Relaxed structures from a DFT study of these cases:
- C on O's site with added H near the interface of amorphous Al2O3 on amorphous InGa3Zn2O8
- C on O's site near the interface of amorphous Al2O3 on amorphous InGa3Zn2O8

They can include metastable forms and reference structures, such as a clean host or a free molecule. Learned potentials proposed many of the starting structures, and made any amorphous part.

A periodic cell (Al52CGa30HIn10O157Zn20, charge +2, net moment 1 μB), relaxed in r2SCAN:
271
Lattice="11 0 0 0 11 0 0 0 25.3497" pbc="T T T"
Ga 8.421 3.805 0.155
O 7.842 9.35 0.275
O 0.366 9.872 0.301
In 2.572 3.847 0.38
Zn 7.314 0.269 0.566
Zn 3.68 0.615 0.712
O 5.604 7.136 0.713
Ga 9.621 9.096 0.898
Ga 5.68 5.217 0.959
O 8.982 5.39 1.059
Ga 3.524 7.292 1.079
O 5.861 3.183 1.204
In 10.996 6.163 1.176
O 1.581 7.663 1.245
O 3.764 5.332 1.353
O 9.118 2.716 1.493
Zn 0.051 2.867 1.626
O 0.483 0.986 1.738
O 3.077 2.28 1.698
O 3.407 10.04 1.798
Zn 1.548 9.631 1.899
O 6.312 0.387 2.231
O 9.074 10.48 2.157
O 0.813 4.495 2.32
O 9.903 7.758 2.277
Zn 8.337 6.352 2.629
Ga 6.081 2.137 2.661
O 6.041 5.444 2.853
O 4.014 7.714 2.889
Ga 10.393 0.349 3.079
Zn 8.852 3.523 3.145
O 7.316 7.9 3.136
Zn 4.319 4.605 3.271
In 7.362 9.945 3.371
Ga 2.854 1.98 3.476
Ga 5.702 7.192 3.52
Ga 3.962 9.834 3.535
O 0.477 9.816 3.591
O 4.661 2.664 3.868
Ga 10.691 8.112 3.907
O 7.333 2.521 3.972
O 0.949 6.768 4.02
Ga 1.197 4.866 4.072
O 9.011 5.151 4.064
O 2.978 0.341 4.185
O 10.005 1.769 4.221
Zn 2.78 7.205 4.42
O 5.556 9.698 4.417
O 1.734 2.948 4.552
O 3.12 5.236 4.68
O 8.552 10.629 4.976
O 3.132 8.922 5.148
Zn 1.708 10.287 5.138
Ga 8.298 1.457 5.197
O 5.377 7.182 5.371
Ga 5.525 2.608 5.558
O 9.97 8.054 5.572
Zn 10.837 2.758 5.721
O 6.098 4.337 5.785
O 0.463 4.683 5.804
In 8.108 4.776 5.862
Ga 4.903 8.884 6.099
O 6.652 1.282 6.192
Zn 4.718 5.641 6.201
Zn 10.753 6.401 6.438
O 8.897 2.796 6.456
In 2.361 3.897 6.507
O 0.535 10.407 6.611
O 4.065 2.644 6.749
In 8.852 9.415 6.661
O 4.587 10.565 7.012
O 6.828 9.113 7.201
O 9.088 5.883 7.257
O 0.968 2.495 7.422
O 1.203 7.199 7.428
Ga 6.367 10.931 7.52
O 3.408 5.347 7.642
Zn 1.505 0.633 7.695
Ga 0.712 8.893 7.698
H 6.854 6 7.789
O 4.266 8.124 7.902
O 8.494 0.169 8.062
Ga 4.375 2.013 8.439
In 8.042 2.275 8.406
C 6.437 5.163 8.372
O 9.986 8.993 8.471
Ga 3.823 9.939 8.627
O 6.085 1.405 8.759
O 7.363 4.298 8.82
Zn 2.65 7.074 8.763
O 1.999 9.543 8.825
O 3.086 0.808 8.865
Ga 4.651 5.012 9.011
Zn 9.158 5.179 9.023
Ga 0.357 2.732 9.193
In 5.97 7.981 9.162
O 9.643 3.271 9.449
O 0.148 0.854 9.574
O 4.274 3.352 9.719
O 5.446 9.955 9.659
Ga 9.481 10.931 9.718
O 1.526 3.997 9.848
O 7.714 7.429 9.99
Ga 9.446 8.005 9.954
O 4.45 6.541 10.067
Zn 1.802 0.025 10.318
O 10.01 6.31 10.317
O 8.198 1.126 10.504
Zn 6.27 0.469 10.615
O 1.822 7.072 10.621
Ga 2.895 3.328 10.949
O 9.745 9.547 11.004
In 0.648 5.455 11.244
O 2.932 9.82 11.272
O 2.295 1.689 11.479
In 9.14 2.63 11.708
Zn 7.814 6.322 11.718
Ga 4.34 6.402 11.914
Ga 2.097 8.355 11.933
O 5.221 1.129 12.087
O 10.937 3.605 12.073
O 8.142 4.481 12.114
O 3.444 4.69 12.09
O 6.029 6.977 12.342
Zn 3.642 0.137 12.506
O 10.238 1.051 12.81
Ga 1.019 1.459 12.847
O 8.46 7.872 12.93
Ga 9.805 9.154 12.879
O 3.394 7.534 13.027
O 0.562 8.375 13.039
O 0.64 5.684 13.333
Ga 6.141 1.908 13.446
Ga 6.716 8.273 13.545
O 1.953 10.996 13.507
O 7.992 2.13 13.603
O 5.96 3.724 13.674
Zn 4.073 4.119 13.803
Al 7.806 4.128 13.824
O 6.536 10.075 13.765
Al 0.148 4.084 13.876
O 1.368 2.779 14.01
Al 0.691 7.104 14.32
O 9.69 10.049 14.474
Ga 9.409 0.959 14.6
O 9.508 4.024 14.582
O 7.489 5.645 14.777
Al 3.726 7.541 14.88
O 4.188 5.733 15.001
O 5.5 1.387 15.14
O 5.763 7.635 15.083
O 3.404 9.339 15.121
Al 2.028 10.478 15.168
O 2.079 6.853 15.32
Al 6.465 10.865 15.319
O 10.323 7.306 15.367
O 3.295 3.448 15.528
Al 5.87 5.81 15.62
Al 8.76 6.521 15.75
Al 1.5 2.523 15.808
O 0.83 4.31 15.818
O 8.053 0.403 15.916
O 10.553 1.923 15.86
Al 2.523 5.162 15.857
O 2.325 0.969 16.044
Al 9.962 9.019 15.987
O 8.269 8.251 16.089
O 0.702 9.666 16.052
Al 4.802 2.723 16.195
Al 9.83 3.576 16.377
O 5.839 4.152 16.481
O 5.769 9.823 16.531
Al 6.614 8.236 16.75
Al 4.107 9.388 16.767
O 9.032 5.196 16.928
O 8.14 2.886 16.959
O 4.097 7.663 17.006
O 6.736 6.394 17.172
Al 7.363 4.438 17.366
Al 8.034 1.227 17.49
O 2.646 5.314 17.6
O 4.379 1.968 17.687
O 2.951 10.221 17.672
O 1.621 2.592 17.761
Al 1.2 9.638 17.785
Al 2.756 1.048 17.925
O 10.268 9.137 18.11
O 10.401 3.487 18.187
Al 2.938 6.985 18.152
O 6.613 0.629 18.344
O 1.484 7.975 18.253
Al 1.295 4.348 18.365
O 9.446 0.839 18.49
Al 0.007 1.827 18.547
O 6.934 8.555 18.474
O 0.981 0.235 18.589
O 0.223 5.74 18.607
Al 9.56 5.07 18.949
Al 7.345 6.855 18.936
Al 10.845 7.448 18.971
O 7.6 4.795 19.085
O 9.091 6.878 19.082
Al 5.221 1.569 19.227
Al 6.478 10.079 19.396
Al 9.558 10.272 19.355
O 3.479 0.954 19.693
O 4.825 9.363 19.661
O 3.57 6.808 19.771
O 6.066 2.918 20.133
O 2.026 4.241 20.059
O 6.073 6.459 20.112
O 8.066 10.085 20.236
O 0.579 1.915 20.258
Al 1.097 0.165 20.484
Al 6.258 4.709 20.517
O 5.813 0.469 20.64
Al 5.014 7.844 20.648
O 2.207 9.745 20.602
O 9.892 4.703 20.673
O 0.278 7.505 20.697
Al 3.88 10.48 20.68
Al 3.062 5.502 20.818
O 10.548 10.34 20.786
Al 1.455 3.029 21.235
O 4.489 4.609 21.394
Al 6.684 1.821 21.468
Al 0.158 5.82 21.537
Al 1.841 8.146 21.533
O 6.35 8.601 21.646
O 8.369 2.315 21.944
O 1.915 6.253 21.92
O 3.699 8.187 21.903
Al 7.738 9.558 21.898
O 7.309 4.858 22.023
Al 8.983 4.165 22.115
O 1.129 0.408 22.293
O 2.814 2.442 22.267
O 0.569 3.996 22.368
O 4.035 10.919 22.494
Al 10.757 10.162 22.598
Al 4.257 3.39 22.652
O 9.227 9.038 22.73
O 5.735 2.437 22.846
O 9.916 5.998 22.806
O 7.245 0.073 22.88
Al 2.611 0.815 23.051
O 0.961 8.825 23.058
Al 6.698 5.755 23.425
O 5.121 6.367 23.449
Al 8.592 1.356 23.452
Al 9.365 7.452 23.547
Al 4.31 7.878 23.497
Al 5.505 10.767 23.498
O 10.081 0.455 23.902
O 9.397 3.674 23.889
Al 0.152 3.96 24.032
O 7.692 7.098 24.054
O 5.463 9.124 24.173
O 4.165 3.483 24.426
O 2.252 0.528 24.722
Al 5.815 2.599 24.747
O 3.011 7.939 24.694
O 7.617 1.936 24.836
O 6.747 4.552 24.799
Al 1.197 8.363 24.792
O 5.292 0.815 24.936
O 0.677 2.587 25.042
O 1.043 5.147 24.983
O 10.387 7.703 24.989
Al 6.659 8.161 25.061
Al 0.525 0.725 25.218

A periodic cell (Al52CGa30HIn10O157Zn20, charge +2, net moment 1 μB), relaxed in r2SCAN:
271
Lattice="11 0 0 0 11 0 0 0 25.3497" pbc="T T T"
Ga 8.361 3.835 0.197
O 7.845 9.366 0.231
O 0.299 9.883 0.297
In 2.545 3.891 0.384
Zn 7.467 0.295 0.648
Zn 3.624 0.636 0.66
O 5.572 7.201 0.716
Ga 5.578 5.255 0.927
Ga 9.58 9.094 0.9
Ga 3.473 7.314 1.032
O 5.805 3.186 1.2
O 3.708 5.418 1.238
O 8.924 5.4 1.16
In 10.94 6.174 1.189
O 1.527 7.685 1.253
O 2.977 2.272 1.638
O 9.027 2.765 1.58
Zn 10.971 2.873 1.637
O 0.408 0.988 1.75
O 3.319 10.085 1.764
Zn 1.465 9.669 1.901
O 8.992 10.522 2.147
O 6.279 0.336 2.197
O 0.726 4.5 2.344
O 9.834 7.769 2.285
Ga 6.051 2.084 2.605
Zn 8.248 6.368 2.713
O 6.026 5.514 2.781
O 3.946 7.78 2.85
Ga 10.306 0.386 3.099
O 7.253 7.96 3.148
Zn 8.735 3.67 3.195
Ga 2.782 1.941 3.402
In 7.292 9.979 3.447
Ga 5.628 7.246 3.455
Ga 3.875 9.854 3.488
Zn 4.613 4.511 3.617
O 0.368 9.821 3.595
O 4.603 2.474 3.803
O 7.271 2.522 3.932
Ga 10.587 8.12 3.923
Ga 1.226 4.785 4.075
O 0.8 6.722 4.112
O 2.847 0.311 4.162
O 9.994 1.814 4.266
O 8.755 5.209 4.283
Zn 2.657 7.195 4.255
O 5.436 9.737 4.438
O 1.764 2.93 4.547
O 3.066 5.263 4.606
O 8.554 10.692 4.975
O 2.982 8.885 5.102
Zn 1.584 10.292 5.136
Ga 8.264 1.532 5.165
O 5.328 7.211 5.333
O 5.679 4.327 5.391
Ga 5.404 2.506 5.516
O 9.891 8.045 5.601
Zn 10.711 2.8 5.829
O 0.486 4.619 5.834
In 7.733 4.86 6.036
Ga 4.658 8.841 6.031
O 6.598 1.233 6.107
Zn 4.529 5.731 6.141
Zn 10.901 6.417 6.274
O 8.778 2.852 6.477
In 2.356 3.767 6.521
In 9.102 9.643 6.716
O 0.488 10.308 6.674
O 4.028 2.491 6.776
O 4.536 10.463 7.028
O 7.08 9.208 7.342
O 9.317 5.895 7.416
O 1.35 7.128 7.374
Ga 6.307 10.877 7.365
O 0.95 2.398 7.455
H 8.885 6.754 7.516
O 3.442 5.222 7.653
Zn 1.503 0.53 7.792
Ga 0.793 8.774 7.754
O 4.294 8.062 7.876
C 6.66 4.795 7.981
O 8.915 0.284 8.121
Ga 4.46 1.935 8.467
In 8.134 2.233 8.461
O 10.069 8.785 8.455
O 6.176 1.259 8.699
Zn 2.773 6.897 8.721
Ga 3.861 9.856 8.723
Ga 4.908 4.908 8.827
O 2.013 9.571 8.843
O 3.166 0.758 8.925
O 7.425 4.222 8.969
In 6.124 7.947 9.009
Ga 0.452 2.72 9.251
Zn 9.153 5.154 9.28
O 9.739 3.253 9.512
O 0.277 0.879 9.743
O 4.455 3.313 9.694
O 5.466 9.815 9.729
O 1.66 3.971 9.838
Ga 9.595 0.005 9.853
O 4.759 6.384 9.948
O 7.834 7.234 9.866
Ga 9.52 7.97 10
Zn 1.922 0.061 10.408
O 10.19 6.324 10.402
Zn 6.319 0.363 10.6
O 8.225 1.122 10.556
O 2.121 6.986 10.64
Ga 3.066 3.32 10.909
O 9.783 9.536 11.011
In 0.832 5.42 11.265
O 3.031 9.804 11.284
O 2.435 1.725 11.533
In 9.204 2.641 11.734
Zn 7.805 6.318 11.73
Ga 4.383 6.416 11.783
Ga 2.188 8.345 11.938
O 5.293 1.107 12.058
O 0.023 3.594 12.077
O 8.205 4.491 12.106
O 3.511 4.706 12.054
O 6.055 7.016 12.299
Zn 3.72 0.133 12.547
O 10.296 1.053 12.806
Ga 1.08 1.495 12.831
O 8.481 7.89 12.89
Ga 9.853 9.14 12.889
O 3.477 7.511 13.007
O 0.619 8.355 13
O 0.722 5.679 13.339
Ga 6.19 1.915 13.414
O 1.992 0.001 13.486
Ga 6.731 8.289 13.518
O 8.04 2.142 13.605
O 6.004 3.731 13.638
O 6.558 10.088 13.746
Al 7.845 4.136 13.816
Zn 4.122 4.158 13.785
Al 0.197 4.092 13.888
O 1.4 2.781 14.029
Al 0.736 7.107 14.314
O 9.725 10.049 14.468
Ga 9.449 0.962 14.598
O 9.547 4.04 14.572
O 7.519 5.659 14.753
Al 3.774 7.542 14.856
O 4.223 5.739 15.006
O 5.528 1.399 15.109
O 5.791 7.644 15.063
O 3.436 9.343 15.1
Al 2.059 10.486 15.154
O 2.123 6.869 15.314
O 10.349 7.314 15.336
Al 6.488 10.876 15.301
O 3.328 3.463 15.513
Al 5.904 5.819 15.609
Al 8.787 6.528 15.735
Al 1.532 2.535 15.815
O 0.861 4.324 15.817
O 8.077 0.407 15.9
O 10.576 1.931 15.863
Al 2.56 5.171 15.855
O 2.351 0.977 16.033
Al 9.99 9.024 15.992
O 0.734 9.668 16.034
O 8.296 8.255 16.076
Al 4.829 2.729 16.175
Al 9.849 3.584 16.372
O 5.872 4.155 16.456
O 5.791 9.832 16.509
Al 6.638 8.246 16.735
Al 4.131 9.393 16.754
O 8.16 2.892 16.948
O 9.047 5.203 16.913
O 4.126 7.672 17.006
O 6.756 6.404 17.155
Al 7.382 4.442 17.36
Al 8.046 1.232 17.477
O 2.663 5.323 17.6
O 4.4 1.978 17.667
O 2.973 10.228 17.655
O 1.641 2.602 17.752
Al 1.225 9.649 17.769
Al 2.776 1.057 17.915
Al 2.954 6.997 18.145
O 10.273 9.146 18.075
O 10.417 3.497 18.177
O 1.494 7.985 18.236
O 6.623 0.638 18.329
Al 1.3 4.36 18.358
O 9.456 0.84 18.472
Al 0.016 1.831 18.525
O 6.941 8.566 18.46
O 0.995 0.244 18.569
O 0.225 5.753 18.584
Al 9.565 5.083 18.943
Al 7.348 6.864 18.927
Al 10.854 7.458 18.952
O 7.607 4.809 19.076
O 9.097 6.894 19.066
Al 5.232 1.583 19.214
Al 9.55 10.27 19.334
Al 6.476 10.089 19.384
O 3.492 0.968 19.671
O 4.824 9.373 19.652
O 3.557 6.819 19.774
O 6.066 2.935 20.126
O 1.996 4.259 20.068
O 6.062 6.467 20.088
O 0.571 1.922 20.238
O 8.06 10.097 20.225
Al 1.085 0.173 20.467
Al 6.247 4.724 20.515
O 5.815 0.484 20.627
Al 5.004 7.852 20.641
O 2.203 9.763 20.589
O 9.884 4.72 20.665
O 0.281 7.518 20.677
Al 3.879 10.498 20.668
Al 3.044 5.515 20.823
O 10.543 10.334 20.759
Al 1.412 3.043 21.239
O 4.473 4.621 21.389
Al 6.675 1.84 21.47
Al 0.14 5.843 21.53
Al 1.828 8.164 21.528
O 6.346 8.598 21.629
O 1.894 6.261 21.928
O 3.684 8.201 21.894
Al 7.714 9.577 21.888
O 8.355 2.347 21.964
O 7.287 4.886 22.023
Al 8.974 4.215 22.131
O 1.097 0.422 22.27
O 2.783 2.457 22.257
O 0.511 3.99 22.384
O 4.014 10.942 22.478
Al 4.231 3.399 22.646
Al 10.73 10.178 22.579
O 9.202 9.058 22.717
O 5.719 2.458 22.841
O 9.877 6.03 22.774
O 7.216 0.097 22.865
Al 2.577 0.825 23.035
O 0.925 8.839 23.046
Al 6.664 5.771 23.431
Al 8.549 1.36 23.453
O 5.088 6.391 23.46
Al 9.329 7.473 23.538
Al 4.28 7.905 23.496
Al 5.477 10.802 23.505
O 10.045 0.469 23.889
O 9.341 3.752 23.931
Al 0.103 3.962 24.054
O 7.663 7.112 24.054
O 5.44 9.151 24.152
O 4.126 3.497 24.414
O 2.18 0.526 24.694
O 2.959 7.987 24.674
Al 5.77 2.605 24.753
O 6.702 4.577 24.814
Al 1.147 8.382 24.786
O 5.22 0.853 24.913
O 7.598 1.933 24.859
O 0.985 5.156 24.999
O 10.352 7.699 24.985
O 0.597 2.59 25.062
Al 6.633 8.194 25.051
Al 0.469 0.74 25.214

A periodic cell (Al52CGa30HIn10O157Zn20, charge +3), relaxed in r2SCAN:
271
Lattice="11 0 0 0 11 0 0 0 25.3497" pbc="T T T"
Ga 8.43 3.783 0.142
O 7.839 9.357 0.302
O 0.358 9.873 0.308
In 2.614 3.89 0.387
Zn 7.261 0.263 0.541
Zn 3.671 0.644 0.692
O 5.676 7.146 0.817
Ga 9.623 9.098 0.9
Ga 5.64 5.202 1.007
O 8.989 5.358 1.062
Ga 3.505 7.282 1.063
O 5.854 3.189 1.231
In 10.996 6.153 1.158
O 3.764 5.4 1.271
O 1.573 7.67 1.264
O 9.199 2.668 1.434
Zn 0.145 2.857 1.582
O 3.037 2.285 1.684
O 0.524 0.966 1.756
O 3.401 10.099 1.825
Zn 1.549 9.651 1.899
O 9.112 10.44 2.208
O 6.402 0.423 2.283
O 9.914 7.739 2.275
O 0.8 4.505 2.353
Zn 8.358 6.357 2.605
Ga 6.145 2.166 2.686
O 6.04 5.438 2.923
O 3.991 7.746 2.885
Ga 10.416 0.355 3.09
Zn 9.044 3.513 3.062
O 7.346 7.885 3.193
Ga 2.811 1.961 3.447
In 7.387 9.929 3.39
Ga 5.689 7.231 3.458
O 0.484 9.801 3.626
Ga 3.947 9.867 3.55
Zn 4.604 4.527 3.781
O 4.662 2.512 3.876
Ga 10.681 8.105 3.901
O 7.41 2.669 3.975
O 9.069 5.128 4.015
Ga 1.234 4.819 4.104
O 0.915 6.738 4.138
O 2.942 0.347 4.239
O 10.022 1.774 4.251
Zn 2.763 7.204 4.355
O 5.546 9.701 4.425
O 1.77 2.967 4.581
O 3.102 5.255 4.802
O 8.548 10.654 5.004
Ga 8.277 1.481 5.181
O 3.117 8.901 5.167
Zn 1.687 10.267 5.181
O 5.403 7.185 5.356
In 7.758 4.585 5.482
Ga 5.291 2.398 5.641
O 9.946 8.009 5.576
O 5.718 4.217 5.698
Zn 10.757 2.8 5.781
O 0.466 4.662 5.871
O 6.605 1.232 6.145
Ga 4.852 8.86 6.076
Zn 4.647 5.787 6.298
Zn 10.871 6.428 6.311
O 8.789 2.843 6.443
In 2.361 3.878 6.611
In 9.002 9.508 6.691
O 0.545 10.283 6.693
O 3.877 2.412 6.811
C 8.023 6.022 7.116
O 4.63 10.463 7.081
O 6.984 9.092 7.32
O 0.869 2.493 7.465
O 1.288 7.064 7.488
Ga 6.431 10.875 7.495
O 9.115 6.306 7.595
H 7.125 6.513 7.582
Zn 1.382 0.633 7.744
O 3.716 5.126 7.816
Ga 0.79 8.767 7.799
O 4.315 8.025 7.92
O 8.55 0.25 8.046
In 7.92 2.375 8.398
Ga 4.324 1.837 8.493
O 10.038 8.943 8.497
O 6.067 1.286 8.742
Zn 2.844 6.84 8.719
Ga 3.817 9.822 8.697
O 6.954 4.284 8.817
O 3.013 0.665 8.87
O 2.017 9.383 8.966
Ga 5.167 4.69 9.097
Ga 0.234 2.779 9.232
In 6.079 7.969 9.16
O 9.493 3.301 9.506
O 0.101 0.872 9.612
Ga 9.436 10.929 9.728
O 4.345 3.175 9.76
O 1.536 3.953 9.813
O 5.411 9.844 9.767
Zn 8.55 5.069 9.944
Ga 9.48 7.904 9.935
O 4.931 6.261 9.991
O 7.775 7.179 9.996
Zn 1.766 0.004 10.344
O 10.158 6.263 10.283
O 8.143 1.07 10.543
Zn 6.246 0.399 10.651
O 2.309 6.913 10.714
Ga 2.914 3.281 10.921
O 9.651 9.496 10.977
In 0.772 5.431 11.218
O 2.939 9.84 11.306
O 2.273 1.667 11.476
In 9.142 2.523 11.734
Ga 4.165 6.458 11.74
O 10.89 3.595 12.03
O 8.112 4.576 11.972
O 3.421 4.673 12.036
Zn 7.587 6.462 11.959
Ga 2.124 8.385 11.968
O 5.181 1.159 12.066
O 5.834 7.209 12.284
Zn 3.64 0.147 12.549
O 10.235 1.001 12.82
Ga 1.018 1.43 12.855
O 0.506 8.326 12.93
Ga 9.752 9.169 12.863
O 8.323 7.982 12.979
O 3.339 7.523 13.074
O 0.693 5.659 13.289
Ga 6.108 1.94 13.418
O 7.969 2.18 13.544
Ga 6.557 8.426 13.541
O 1.936 10.97 13.522
O 5.96 3.773 13.573
Al 7.792 4.159 13.744
Al 0.132 4.079 13.834
Zn 4.081 4.198 13.77
O 6.441 10.218 13.765
O 1.345 2.776 13.986
Al 0.687 7.092 14.265
O 9.481 4.054 14.511
O 9.688 10.047 14.471
Ga 9.414 0.948 14.621
O 7.464 5.692 14.684
Al 3.694 7.555 14.901
O 4.175 5.763 15.005
O 5.479 1.471 15.132
O 5.747 7.685 15.087
O 3.406 9.358 15.13
Al 2.031 10.49 15.197
O 2.039 6.868 15.323
O 10.298 7.317 15.276
Al 6.419 10.948 15.35
O 3.269 3.486 15.496
Al 5.863 5.851 15.597
Al 8.735 6.549 15.695
O 10.536 1.948 15.832
Al 1.484 2.546 15.791
O 0.788 4.32 15.781
Al 2.489 5.18 15.845
O 8.034 0.446 15.899
O 2.317 1 16.036
Al 9.97 9.013 15.975
O 8.282 8.273 16.093
O 0.696 9.671 16.054
Al 4.77 2.781 16.194
Al 9.826 3.615 16.344
O 5.842 4.188 16.437
O 5.76 9.855 16.536
Al 6.629 8.272 16.742
Al 4.103 9.396 16.783
O 8.137 2.913 16.937
O 9.016 5.223 16.866
O 4.07 7.67 16.999
O 6.741 6.421 17.137
Al 7.362 4.463 17.341
Al 8.031 1.262 17.487
O 2.624 5.322 17.587
O 4.364 2.012 17.682
O 1.602 2.615 17.749
O 2.935 10.245 17.657
Al 1.187 9.651 17.794
Al 2.743 1.074 17.921
O 10.265 9.148 18.111
O 10.38 3.509 18.171
Al 2.922 6.989 18.154
O 6.604 0.658 18.329
O 1.476 7.988 18.26
Al 1.29 4.362 18.378
O 9.438 0.854 18.48
Al 10.993 1.85 18.546
O 6.929 8.573 18.468
O 0.973 0.256 18.584
O 0.215 5.75 18.609
Al 7.342 6.869 18.923
Al 9.553 5.079 18.956
Al 10.838 7.46 18.978
O 7.596 4.816 19.062
O 9.086 6.887 19.075
Al 5.212 1.598 19.218
Al 6.471 10.103 19.388
Al 9.548 10.285 19.35
O 3.476 0.973 19.68
O 4.82 9.378 19.651
O 3.567 6.813 19.767
O 6.058 2.942 20.133
O 2.035 4.252 20.06
O 6.072 6.475 20.104
O 8.055 10.098 20.233
O 0.573 1.933 20.252
Al 1.089 0.179 20.48
Al 6.253 4.73 20.523
O 5.807 0.488 20.626
Al 5.009 7.859 20.642
O 2.208 9.762 20.602
O 9.886 4.708 20.675
O 0.27 7.514 20.703
Al 3.882 10.502 20.672
Al 3.062 5.517 20.829
O 10.541 10.351 20.779
Al 1.461 3.036 21.232
O 4.491 4.634 21.419
Al 6.681 1.834 21.462
Al 0.155 5.827 21.543
Al 1.836 8.157 21.534
O 6.333 8.616 21.655
O 8.363 2.324 21.939
O 1.91 6.267 21.925
O 3.698 8.182 21.904
Al 7.731 9.564 21.895
O 7.298 4.874 22.035
Al 8.976 4.181 22.118
O 1.119 0.421 22.288
O 2.819 2.439 22.26
O 0.583 4.01 22.363
O 4.041 10.922 22.493
Al 10.747 10.168 22.59
Al 4.259 3.386 22.651
O 9.221 9.038 22.724
O 5.737 2.434 22.846
O 9.906 5.997 22.806
O 7.245 0.076 22.883
Al 2.607 0.811 23.043
O 0.955 8.838 23.057
Al 8.593 1.366 23.448
Al 6.691 5.754 23.457
O 5.123 6.391 23.532
Al 9.36 7.454 23.544
Al 4.309 7.899 23.503
Al 5.509 10.767 23.5
O 10.076 0.451 23.9
O 9.406 3.661 23.878
Al 0.164 3.935 24.024
O 7.696 7.098 24.07
O 5.468 9.13 24.198
O 4.17 3.46 24.426
O 2.253 0.492 24.711
Al 5.825 2.616 24.749
O 3.005 7.976 24.702
O 7.616 1.946 24.836
O 6.74 4.539 24.82
Al 1.191 8.381 24.791
O 5.315 0.812 24.955
O 0.698 2.559 25.018
O 1.038 5.123 24.992
O 10.386 7.703 24.988
Al 6.662 8.153 25.082
Al 0.527 0.712 25.203
